Task: estimate the r2SCAN+U result for monoclinic Na$_{3}$LiMn$_{2}$O$_{6}$ (space group C2/m, No. 12).
Answer: shear modulus 86.0 GPa, Young's modulus 208 GPa, Poisson ratio 0.21, density 4.01 g/cm³, hydrostatic bulk modulus 120 GPa and universal anisotropy index 0.27

Task: estimate the r2SCAN result for tetragonal SmIr$_{2}$Ge$_{2}$ (space group P4/nmm, No. 129).
Answer: shear modulus 56.5 GPa, Young's modulus 153 GPa, Poisson ratio 0.35, density 12.5 g/cm³, hydrostatic bulk modulus 173 GPa and universal anisotropy index 0.04

Q: What does r2SCAN+U give for V2P2O7 (space group C2/m)?
A: The shear modulus is 67.4 GPa, the Young's modulus is 173 GPa, the Poisson ratio is 0.29, the density is 3.71 g/cm³, the hydrostatic bulk modulus is 133 GPa and the universal anisotropy index is 1.5.

Task: estimate the r2SCAN result for tavorite-type lithium titanyl phosphate.
Answer: shear modulus 52.3 GPa, Young's modulus 132 GPa, Poisson ratio 0.26, density 3.18 g/cm³, hydrostatic bulk modulus 86.1 GPa and universal anisotropy index 1.1

Task: estimate the r2SCAN+rVV10 result for orthorhombic SrLaAgTe$_{2}$S (space group Cmcm, No. 63).
Answer: shear modulus 26.3 GPa, Young's modulus 66.4 GPa, Poisson ratio 0.26, density 5.88 g/cm³, hydrostatic bulk modulus 46.6 GPa and universal anisotropy index 0.10

Experimentally, UMn2 (Fd-3m) has a density of 12.57 g/cm³ (C15).
Q: What does r2SCAN give for C15 UMn$_{2}$?
A: The shear modulus is 65.9 GPa, the Young's modulus is 150 GPa, the Poisson ratio is 0.13, the density is 11.8 g/cm³, the hydrostatic bulk modulus is 68.1 GPa and the universal anisotropy index is 0.00.

Q: What does r2SCAN give for tetragonal CaMnCoSi$_{2}$ (space group I$\bar{4}$m2, No. 119)?
A: The shear modulus is 70.3 GPa, the Young's modulus is 166 GPa, the Poisson ratio is 0.18, the density is 4.41 g/cm³, the hydrostatic bulk modulus is 86.2 GPa and the universal anisotropy index is 0.28.

Q: What does r2SCAN give for CsNp(SO4)2 (space group P21/c)?
A: The shear modulus is 16.2 GPa, the Young's modulus is 41.5 GPa, the Poisson ratio is 0.28, the density is 5.04 g/cm³, the hydrostatic bulk modulus is 29.4 GPa and the universal anisotropy index is 0.71.

As measured, CuAl (body-centred orthorhombic) has a Young's modulus of 138 GPa. As measured, CuAl (body-centered orthorhombic) has a density of 5.13 g/cm³.
Q: What does r2SCAN give for monoclinic CuAl (space group Cm, No. 8)?
A: The shear modulus is 51.4 GPa, the Young's modulus is 136 GPa, the Poisson ratio is 0.32, the density is 5.70 g/cm³, the hydrostatic bulk modulus is 127 GPa and the universal anisotropy index is 0.45.

Task: estimate the r2SCAN result for tetragonal ScZn$_{2}$Al$_{2}$ (space group I4/mmm, No. 139).
Answer: shear modulus 56.2 GPa, Young's modulus 140 GPa, Poisson ratio 0.25, density 4.48 g/cm³, hydrostatic bulk modulus 91.6 GPa and universal anisotropy index 0.11

Task: estimate the r2SCAN+U result for K2MnV2O7 (space group P-421m).
Answer: shear modulus 16.6 GPa, Young's modulus 43.7 GPa, Poisson ratio 0.31, density 2.81 g/cm³, hydrostatic bulk modulus 36.8 GPa and universal anisotropy index 0.37

In experiments on LaCuSe2 (P21/c), the density is 6.65 g/cm³ (monoclinic, X-ray).
Q: What does r2SCAN give for monoclinic LaCuSe$_{2}$ (space group P2$_{1}$/c, No. 14)?
A: The shear modulus is 33.1 GPa, the Young's modulus is 84.6 GPa, the Poisson ratio is 0.28, the density is 6.40 g/cm³, the hydrostatic bulk modulus is 62.4 GPa and the universal anisotropy index is 0.33.

Task: estimate the r2SCAN result for Hf6Ga2As (space group P-62m).
Answer: shear modulus 77.1 GPa, Young's modulus 194 GPa, Poisson ratio 0.26, density 12.1 g/cm³, hydrostatic bulk modulus 135 GPa and universal anisotropy index 0.39

Task: estimate the r2SCAN+rVV10 result for monoclinic HfSnSe$_{4}$ (space group P2/m, No. 10).
Answer: shear modulus 18.7 GPa, Young's modulus 47.1 GPa, Poisson ratio 0.26, density 6.53 g/cm³, hydrostatic bulk modulus 26.2 GPa and universal anisotropy index 3.3

Task: estimate the r2SCAN+rVV10 result for orthorhombic Ag$_{2}$ZnI$_{4}$ (silver tetraiodozincate) (space group Pmn2$_{1}$, No. 31).
Answer: shear modulus 6.2 GPa, Young's modulus 16.8 GPa, Poisson ratio 0.35, density 5.38 g/cm³, hydrostatic bulk modulus 18.1 GPa and universal anisotropy index 0.56

Task: estimate the r2SCAN+rVV10 result for triclinic C$_{2}$H$_{7}$O$_{8}$P$_{2}$Yb (space group P$\bar{1}$, No. 2).
Answer: shear modulus 19.9 GPa, Young's modulus 50.7 GPa, Poisson ratio 0.27, density 3.29 g/cm³, hydrostatic bulk modulus 29.0 GPa and universal anisotropy index 3.2